PET-OMat-S (machine-learned potential) run on Mo6RuAg [Pm-3] finished: Hill shear modulus = 76.00 GPa, VRH Young's modulus = 205.8 GPa, second-order elastic constant C11 = 370.7 GPa, second-order elastic constant C12 = 165.9 GPa, second-order elastic constant C44 = 62.17 GPa, Poisson's ratio (Hill) = 0.354
PET-MAD-S 1.6 (machine-learned potential) run on CdInPSe [R3m] (remark: without LO-TO splitting) finished: top zone-centre optical mode = 299 cm-1
DFT (PBEsol) run on MnB4 [Pnnm] finished: total magnetic moment per atom = 0.1 μB per atom
TASK run on BaLuO6I [P312], (0001)-plane biaxial strain: +1% finished: calculated Eg = 3.9 eV
HSE06 hybrid DFT run on LaGa2 intermetallic [I41/amd] finished: minimum optical phonon frequency ω_min at the Γ point (imaginary modes negative) = 60.96 cm-1
SevenNet-l3i5 (machine-learned potential) run on CrAu3 intermetallic [Pm-3m] (remark: without LO-TO splitting) finished: top zone-centre optical mode = 114 cm-1
r2SCAN meta-GGA run on AgAl3 intermetallic [Pmmm] (remark: doubtful) finished: average electron speed at the Fermi level = 11.98 10⁵ m/s
LDA+SOC run on TaNbCN [Imm2] finished: D(E) averaged from about 0.2 eV below to about 0.2 eV above EF = 0.584 states/eV per atom, average electron speed at the Fermi level = 3.134 10⁵ m/s
PET-MAD-S 1.6+D3(BJ) (machine-learned potential) run on Mg2PbSiSb4 [I-4], -1.6% biaxial strain in the (001) plane finished: cell volume per atom = 32 Å³ per atom
PET-OMAD-S (machine-learned potential) run on ScGa2 intermetallic [P6/mmm] (remark: without LO-TO splitting) finished: top zone-centre optical mode = 249 cm-1
HSE06 hybrid DFT run on Ag4ZnCuAl2 intermetallic [Cmmm] finished: minimum optical phonon frequency ω_min at the Γ point (imaginary modes negative) = 53.22 cm-1
HSE06 hybrid DFT run on tantalum zinc silicide TaZnSi2 [P4/mmm] finished: calculated Eg = 0.0 eV
DFT (PBEsol) run on radium magnesium calcium selenide Ra2MgCaSe4 [P2/m] finished: ΔEf = -1.7 eV per atom
DFT-LDA run on titanium zinc cobalt nitride Ti4ZnCoN2 [Amm2], (010)-plane biaxial strain: -1.2% finished: D(E) averaged from about 0.2 eV below to about 0.2 eV above EF = 0.592 states/eV per atom
r2SCAN+rVV10 run on 6H-CdI2 [P3m1] finished: minimum optical phonon frequency ω_min at the Γ point (imaginary modes negative) = 14.05 cm-1
HSE06 hybrid DFT run on Ge4RuP4 [P1], (001)-plane biaxial strain: +3% finished: calculated Eg = 1.8 eV
DFT (PBEsol) run on CdHg2ZnTeS3 [Cm] finished: ΔEf = -0.3 eV per atom
r2SCAN meta-GGA run on lanthanum silver silicide LaAgSi [I41md] finished: ΔEf = -0.6 eV per atom
r2SCAN meta-GGA run on Bi2O2Te [I4/mmm], (110)-plane biaxial strain: -0.8% finished: minimum optical phonon frequency ω_min at the Γ point (imaginary modes negative) = 23.78 cm-1
r2SCAN meta-GGA run on ZnTiIrGa [F-43m] finished: ΔEf = -0.6 eV per atom
DFT (PBEsol) run on Ti2RhZn intermetallic [Fm-3m] (remark: without LO-TO splitting) finished: top zone-centre optical mode = 231 cm-1
PBEsol+SOC run on nickel tin lead oxide Ni2SnPbO6 [R3] finished: calculated Eg = 0.0 eV
HSE06 hybrid DFT run on Ta4Pd intermetallic [Fmmm] finished: D(E) averaged from about 0.2 eV below to about 0.2 eV above EF = 0.782 states/eV per atom
rev-vdW-DF2+SOC run on manganese molybdenum sulfide MnMoS4 [P2/m] finished: D(E) averaged from about 0.4 eV below to about 0.4 eV above EF = 0.649 states/eV per atom, maximum site-projected spin moment = 2.751 μ_B, maximum on-site orbital magnetic moment (absolute value) = 0.005 μ_B
DFT-LDA run on lead magnesium tin sulfide Pb2MgSn2S5 [R-3m], at the lattice parameters of Pb2CdSn2S5 finished: D(E) averaged from about 0.2 eV below to about 0.2 eV above EF = 0.018 states/eV per atom
r2SCAN meta-GGA run on thallium niobium sulfide Tl3NbS4 [I-43m] finished: calculated Eg = 2.7 eV [lab value: band gap = 2.58 eV]
rVV10 run on Ti2SnS2Se4 [P3m1], at the lattice parameters of Hf2SnS2Se4 (remark: doubtful: differences from other cells or methods may come from unequal k-meshes, smearings or other settings) finished: minimum optical phonon frequency ω_min at the Γ point (imaginary modes negative) = -37.60 cm-1
r2SCAN meta-GGA run on bismuth gallium fluoride BiGaF6 [R-3], (11-20)-plane biaxial strain: +0.5% finished: minimum optical phonon frequency ω_min at the Γ point (imaginary modes negative) = 109.2 cm-1
vdW-DF-cx run on Ca2In2I3Cl3 [Cm] finished: cell volume per atom = 33 Å³ per atom
DFT (PBEsol) run on In3AsSb2 [P-4m2] (remark: without LO-TO splitting) finished: top zone-centre optical mode = 200 cm-1
DFT (PBEsol) run on TiSiO4 [Cmmm] finished: reciprocal of the direction-averaged inverse hole effective mass = 1.777 m_0, Hill shear modulus = 149.7 GPa, VRH Young's modulus = 375.9 GPa, Poisson's ratio (Hill) = 0.256, longitudinal sound velocity vl (polycrystalline) = 10.36 km s⁻¹
MACE-MPA-0+D3(BJ) (machine-learned potential) run on InGaSSe [Cm] finished: ΔEf = -0.5 eV per atom